Calculated properties

With HSE06, we obtain for Mg on Al's site next to a vacancy of Al in rhombohedral LaAlO3 in R-3c (remark: the host may rearrange around Mg_Al–v_Al(+2); a level of Mg_Al–v_Al may be missing) a metastable transition level above valence band (+2/+1) of 0.61 eV and a metastable transition level below conduction band (+2/+1) of 4.86 eV.